{"compound": "zinc-blende boron nitride", "system": "B on the N site, charge -1, spin 1/2, about C3v symmetry, nucleus: N with 4 B at 1.56 Å, 5.18 Å from the atom with the most spin, mean of 3 alike", "method": "hybrid DFT (HSE06)", "isotropic ¹⁴N hfcc [MHz]": 1.09, "dipolar hyperfine coupling T of ¹⁴N (A∥ = A_iso + 2T) [MHz]": 0.28, "¹⁴N nuclear quadrupole coupling constant [MHz]": -0.04, "spin density integrated over the atom's Voronoi cell [electrons]": 0.004, "atomic p spin population ρ_p (PAW sphere) [electrons]": 0.003}
{"compound": "aluminum nitride", "system": "complex of a Zr substitutional on Al and a Ti substitutional on Al, charge 0, spin 1, about Cs symmetry, nucleus: N with 2 Al at 1.83 Å, 1 Zr at 2.03 Å and 1 Ti at 2.10 Å, 2.1 Å from the atom with the most spin", "method": "DD-PBE0 on HSE06 geometries", "remark": "the ground state is unsure", "isotropic ¹⁴N hfcc [MHz]": -3.24, "dipolar hyperfine coupling T of ¹⁴N (A∥ = A_iso + 2T) [MHz]": -1.26, "¹⁴N nuclear quadrupole coupling constant [MHz]": -1.05, "spin density integrated over the atom's Voronoi cell [electrons]": 0.084}